{"formula": "gas-phase dissociation Hnacnac⁺ → nacnac⁺ (rearranged) + H", "case": "parent molecule: N,N'-dimethyl-2,4-pentanediimine (enamine), nacnac: the neutral radical of the N,N'-dimethyl-2,4-pentanediiminato ligand", "xc": "ωB97M-V//ωB97X-D3(BJ)", "remark": "not checked against measurements", "0 K dissociation energy [eV]": 1.41}
{"formula": "dissociation of gas-phase InF2⁺ into InF⁺ and F", "xc": "ωB97M-V//ωB97X-D3(BJ)", "remark": "not checked against measurements", "0 K dissociation energy [eV]": 3.57}
{"formula": "cleavage of free MoOCl3⁺ into MoCl3 and O with the charge retained on the O fragment", "xc": "ωB97M-V//ωB97X-D3(BJ)", "remark": "not checked against measurements", "0 K dissociation energy [eV]": 10.75}
{"formula": "gas-phase fragmentation [Co(CO)2(NO)(N2)]⁻ (weakly associated fragments) → [Co(CO)(NO)(N2)]⁻ + CO", "xc": "ωB97M-V//ωB97X-D3(BJ)", "remark": "not checked against measurements; the double hybrid and the other functionals disagree; spin-contaminated", "0 K dissociation energy [eV]": 1.13}
{"formula": "gas-phase dissociation ZnMe(OMe)⁺ → ZnMe + OCH3⁺ (rearranged)", "xc": "ωB97M-V//ωB97X-D3(BJ)", "remark": "not checked against measurements", "0 K dissociation energy [eV]": 1.79}
{"formula": "RhF3⁻ formation by gas-phase elimination of atomic F from RhF4⁻", "xc": "ωB97M-V//ωB97X-D3(BJ)", "remark": "not checked against measurements; a ground state's spin is unsure", "0 K dissociation energy [eV]": 3.93}
{"formula": "gas-phase dissociation Sn(OH)(dmap)⁻ (rearranged) → Sn(OH)⁻ + dmap", "case": "dmap: 1-dimethylamino-2-propoxo", "xc": "ωB97M-V//ωB97X-D3(BJ)", "remark": "not checked against measurements; the ion is at best metastable; a dipole-bound anion wouldn't show in this basis", "0 K dissociation energy [eV]": 3.37}
{"formula": "dissociation of gas-phase AlCl2(NiPr2)⁺ into AlCl(NiPr2)⁺ and Cl", "xc": "ωB97M-V//ωB97X-D3(BJ)", "remark": "not checked against measurements", "0 K dissociation energy [eV]": 3.45}
{"formula": "gas-phase dissociation AlMe(NH3)⁺ → AlMe⁺ + NH3", "xc": "ωB97M-V//ωB97X-D3(BJ)", "remark": "not checked against measurements", "0 K dissociation energy [eV]": 1.81}
{"formula": "gas-phase dissociation GaHMe⁺ → GaH + CH3⁺", "xc": "ωB97M-V//ωB97X-D3(BJ)", "remark": "not checked against measurements", "0 K dissociation energy [eV]": 4.78}
{"formula": "reaction Al(PH3)⁺(g) → Al⁺(g) + PH3(g)", "xc": "ωB97M-V//ωB97X-D3(BJ)", "remark": "not checked against measurements", "0 K dissociation energy [eV]": 0.73}
{"formula": "gas-phase dissociation ZnMe(SMe)⁻ → Zn(SMe) + CH3⁻", "xc": "ωB97M-V//ωB97X-D3(BJ)", "remark": "not checked against measurements; the ion is at best metastable", "0 K dissociation energy [eV]": 3.06}
{"formula": "cleavage of free GaCl2(NSi2H6)⁺ into GaCl(NSi2H6) and Cl with the charge retained on the Cl fragment", "xc": "ωB97M-V//ωB97X-D3(BJ)", "remark": "not checked against measurements", "0 K dissociation energy [eV]": 7.86}
{"formula": "gas-phase dissociation BCl2(OiPr)⁺ → BCl2 + OiPr⁺ (rearranged)", "xc": "ωB97M-V//ωB97X-D3(BJ)", "remark": "not checked against measurements", "0 K dissociation energy [eV]": 1.15}
{"formula": "the gas-phase dissociation Zn(EtCp)2⁺ → Zn(EtCp) + EtCp⁺", "xc": "ωB97M-V//ωB97X-D3(BJ)", "remark": "not checked against measurements; a ground state's spin is unsure", "0 K dissociation energy [eV]": 3.45}
{"formula": "gas-phase dissociation Ru(CO)3(NMe3)⁺ → Ru(CO)2(NMe3) + CO⁺", "xc": "ωB97M-V//ωB97X-D3(BJ)", "remark": "not checked against measurements", "0 K dissociation energy [eV]": 9.43}
{"formula": "gas-phase dissociation TeH(NEtMe)⁻ (in loosely held pieces) → TeH + NEtMe⁻", "xc": "ωB97M-V//ωB97X-D3(BJ)", "remark": "not checked against measurements", "0 K dissociation energy [eV]": 1.73}
{"formula": "dissociation of gas-phase WClBr⁺ into WCl⁺ and Br", "xc": "ωB97M-V//ωB97X-D3(BJ)", "remark": "not checked against measurements", "0 K dissociation energy [eV]": 3.77}
{"formula": "gas-phase dissociation TiCl3(OSiMe3)⁺ → TiCl3 + OSiMe3⁺ (rearranged)", "xc": "ωB97M-V//ωB97X-D3(BJ)", "remark": "not checked against measurements", "0 K dissociation energy [eV]": 0.88}
{"formula": "gas-phase dissociation MoPhCl5⁻ → MoCl5 + Ph⁻", "xc": "ωB97M-V//ωB97X-D3(BJ)", "remark": "not checked against measurements; far from the other functionals", "0 K dissociation energy [eV]": 4.12}
{"formula": "reaction La(OH)⁺(g) → La⁺(g) + OH(g)", "xc": "ωB97M-V//ωB97X-D3(BJ)", "remark": "not checked against measurements; an atom's spin-orbit lowering may be too small", "0 K dissociation energy [eV]": 5.55}
{"formula": "gas-phase dissociation SnMeF3⁻ → SnMeF2 + F⁻", "xc": "ωB97M-V//ωB97X-D3(BJ)", "remark": "not checked against measurements", "0 K dissociation energy [eV]": 2.87}
{"formula": "breakup of free InCl(AsH3)⁺ into the AsH3⁺ fragment ion and its neutral partner InCl", "xc": "ωB97M-V//ωB97X-D3(BJ)", "remark": "not checked against measurements", "0 K dissociation energy [eV]": 1.49}
{"formula": "the gas-phase dissociation RuFCl3⁻ → RuCl3⁻ + F", "xc": "ωB97M-V//ωB97X-D3(BJ)", "remark": "not checked against measurements", "0 K dissociation energy [eV]": 3.77}